With LAK, we obtain for Pd3Ag in Pm-3m (remark: doubtful) a mean Fermi velocity of 3.093 10⁵ m/s.
With r²SCAN+D3(BJ)-ATM, we obtain for Ga2In3N5 in R3m (remark: doubtful: it includes the strain energy of another functional's geometry) a formation energy of -0.27 eV per atom.
Calculations on Mg5ZrPd3Zn3 in Imm2 with r2SCAN meta-GGA yield a formation energy of -0.41 eV per atom.
Calculations on LaCoP in I4_1md (biaxial ε∥ = -0.8%, (001) plane) with r²SCAN+SOC yield a density of states within about 0.2 eV of the Fermi level of 0.958 states/eV per atom, an energy relative to the unstrained cell of 1.275 meV/atom and a mean in-plane stress, positive in tension of -1.484 GPa.
Calculations on MgZn5Se4Te2 in P3m1 with r2SCAN meta-GGA yield a hole mass (harmonic mean over directions) of 0.317 m_e.
With LDA+SOC, we obtain for Ru4RhAg in P-6m2 a density of states within about 0.2 eV of the Fermi level of 0.979 states/eV per atom.
Calculations on Cu3Ni2 in C2/m with DFT (PBEsol) yield a formation energy of 0.07 eV per atom.
Calculations on Ca2Ga2S5 in P-3m1 with optB88-vdW yield a formation energy of -1.49 eV per atom.
Calculations on Au3Ag2 in C2/m (under 8 GPa) with WC yield a density of states within about 0.2 eV of the Fermi level of 0.250 states/eV per atom.
With DFT (PBEsol), we obtain for KRb2InCl6 in R-3 a static dielectric constant of 6.9.
Calculations on hcp lead (initial structure: hcp) with BEEF-vdW yield a density of states within about 0.2 eV of the Fermi level of 0.610 states/eV per atom and a mean Fermi velocity of 10.58 10⁵ m/s.
Calculations on vanadium diantimonide in I4/mcm (biaxial ε∥ = -1%, (110) plane) with HISS yield a lowest optical phonon at the zone centre (negative if imaginary) of 123.4 cm⁻¹.
With revTPSS, we obtain for Ta2Si3C4Ge in I-4m2 (remark: doubtful: it includes the strain energy of another functional's geometry) a formation energy of 0.22 eV per atom.
Calculations on NaAg4Cl5 in I4/mmm with HISS+SOC yield an elastic Debye temperature of 182.0 K.
With DFT (PBEsol), we obtain for HfPdAgAl in F-43m (at 10 GPa) a lowest optical phonon at the zone centre (negative if imaginary) of 117.8 cm⁻¹.
Calculations on GaSb3SeTe5 in Pm with r²SCAN+rVV10 yield a lowest optical phonon at the zone centre (negative if imaginary) of 18.20 cm⁻¹.